{"formula": "4H-SiC", "sg": "P63mc", "case": "B on C's site next to S on C's site, 4H polytype, charge 0, spin 1/2, on the hexagonal site of C and the quasi-cubic site of C, about C1 symmetry, nucleus: Si with 4 C at 1.88 to 1.89 Å, 2.72 Å from the atom with the most spin", "xc": "HSE06", "remark": "probably depends on the cell's size; rough, as it's sensitive to the k-mesh; the isotropic part lacks core polarization", "²⁹Si a_iso [MHz]": -31.1, "A_dip(²⁹Si) (A∥ = A_iso + 2A_dip) [MHz]": -1.76}